When gallium monosulfide [R3m] (lattice parameters set to GaSe values) is calculated with PBE+D3(BJ), the mean distance to the nearest neighbour is 2.402 Å and the mean distance from the S site to its 3 nearest neighbours is 2.402 Å.

When Ru3Ni [Pmmm] (+2% biaxial strain in the (001) plane, other dimensions held) is calculated with DFT-PBEsol, the mean distance to the nearest neighbour is 2.555 Å, the shortest distance from Ni to its first shell of neighbours is 2.592 Å and the longest distance from Ni to its first shell of neighbours is 2.694 Å.

We ran DFT-PBE on VH2 [I4/mmm] (on the lattice of CrH2) and found that its mean distance to the nearest neighbour is 1.794 Å and its mean distance from the V site to its 8 nearest neighbours is 1.794 Å.

We ran DFT-PBE on a sheet of Nb2MoWS8 (+1% biaxial strain in its plane) and found that its mean distance to the nearest neighbour is 2.446 Å, its height between the outermost atoms is 3.139 Å, its shortest distance from W to its first shell of neighbours is 2.429 Å and its longest distance from W to its first shell of neighbours is 2.434 Å.

We ran DFT-r2SCAN on WHfO<sub>5</sub> [Pm] ([010]–[001] shear strain: +1.2%) and found that its mean distance to the nearest neighbour is 1.890 Å, its shortest distance from O to its first shell of neighbours is 1.758 Å and its longest distance from O to its first shell of neighbours is 2.112 Å.

When Ti5S8 [C2/m] (+2.4% biaxial strain in the (001) plane, other dimensions held) is calculated with DFT-r2SCAN, the mean distance to the nearest neighbour is 2.430 Å, the shortest distance from S to its first shell of neighbours is 2.390 Å and the longest distance from S to its first shell of neighbours is 2.540 Å.

We ran DFT-PBEsol on potassium bromide [Fm-3m] (lattice parameters set to KCl values) and found that its mean distance to the nearest neighbour is 3.124 Å and its mean distance from the Br site to its 6 nearest neighbours is 3.124 Å.

We ran r²SCAN+D3(BJ) on MoTiS<sub>4</sub> [P-6m2] (lattice parameters set to MoWS<sub>4</sub> values) and found that its mean distance to the nearest neighbour is 2.394 Å and its mean distance from the Ti site to its 6 nearest neighbours is 2.389 Å.

We ran DFT-PBE on NiPdCoMn [Pmmm] (ε<sub>biax</sub> = -3% in the (100) plane, all other strains zero) and found that its mean distance to the nearest neighbour is 2.549 Å, its shortest distance from Mn to its first shell of neighbours is 2.549 Å and its longest distance from Mn to its first shell of neighbours is 2.578 Å.

When SnLaLiP<sub>2</sub> [Pmmm] (lattice parameters set to LiLaPbP<sub>2</sub> values) is calculated with DFT-PBE, the mean distance to the nearest neighbour is 2.725 Å and the mean distance from the Sn site to its 8 nearest neighbours is 2.938 Å.

When CsCl-type RuSi [Pm-3m] (+3% biaxial strain in the (110) plane, other dimensions held) is calculated with DFT-PBEsol, the mean distance to the nearest neighbour is 2.546 Å, the shortest distance from Ru to its first shell of neighbours is 2.546 Å and the longest distance from Ru to its first shell of neighbours is 2.596 Å.

We ran DFT-PBEsol on a sheet of tantalum(IV) oxide and found that its mean distance to the nearest neighbour is 2.067 Å, its height between the outermost atoms is 2.349 Å, its lattice constant a is 2.946 Å and its mean distance from the Ta site to its 6 nearest neighbours is 2.067 Å.

When cubic Laves phase Ir<sub>2</sub>La (uniaxial ε_[110] = +2.4%, ε<sub>⊥</sub> = 0) is calculated with DFT-PBE, the mean distance to the nearest neighbour is 2.895 Å, the shortest distance from Ir to its first shell of neighbours is 2.735 Å and the longest distance from Ir to its first shell of neighbours is 2.801 Å.

When Ti<sub>2</sub>SnBa<sub>3</sub>O<sub>9</sub> [P4/mmm] (lattice parameters set to Pb<sub>3</sub>SnTi<sub>2</sub>O<sub>9</sub> values) is calculated with DFT-PBE, the mean distance to the nearest neighbour is 2.152 Å and the mean distance from the Ba site to its 12 nearest neighbours is 2.844 Å.

We ran DFT-PBE on a sheet of WSeTe and found that its mean distance to the nearest neighbour is 2.611 Å, its height between the outermost atoms is 3.673 Å, its lattice constant a is 3.441 Å, its lattice constant b is 5.945 Å and its mean distance from the W site to its 6 nearest neighbours is 2.647 Å.

We ran DFT-PBE on Mg2AsBr [R-3m, no. 166] (lattice fixed to that of Mg2PBr) and found that its mean distance to the nearest neighbour is 2.705 Å and its mean distance from the As site to its 6 nearest neighbours is 2.597 Å.